DFT results

With DFT (r2SCAN), we obtain for the neutral point defect Vac_Ag (next to 11 Ag and 1 Rh) in tetragonal Ag8Rh (I4/mmm, no. 139) (Rh-rich case, periodic cell with 27 atoms) a ΔEf of 1.12 eV.

Calculations on a neutral As-on-Ga antisite (site 6 of 8) in Ga8P2As3Sb3 (Pm) (32-atom cell, from the pure elements) with PET-OMAD-S (machine-learned potential) yield a ΔEf of 1.35 eV.

Calculations on the (010) surface of CoNiTe4 (C2/m) (7.7 Å film) with DFT-PBEsol yield a γ_surf of 0.82 J/m2.

Calculations on the point defect S_Br in tetragonal potassium tetrabromoplatinate(II) (K2PtBr4) (P4/mmm, no. 123) (on 1 of 16 sublattice sites) with BLYP yield a calculated E_LUMO − E_HOMO of 0.210 eV.